We ran r²SCAN with the RPA's correction on a neutral C vacancy (Vac_C) in TiV2C (Cmcm) and found that its RPA-corrected vacancy formation energy of the most electronegative element is 3.27 eV.
We ran r²SCAN with the RPA's correction on a neutral O vacancy (VO) in cubic BaSnO3 and found that its RPA-corrected vacancy formation energy of the most electronegative element is 4.73 eV.
When a neutral C vacancy (VC) in ZrTa5C6 (C2/m) is calculated with r²SCAN with the RPA's correction, the RPA-corrected vacancy formation energy of the most electronegative element is 0.84 eV.
When a neutral Ag vacancy (VAg) in CsCl-type ScAg is calculated with r²SCAN with the RPA's correction, the RPA-corrected vacancy formation energy of the most electronegative element is 1.51 eV.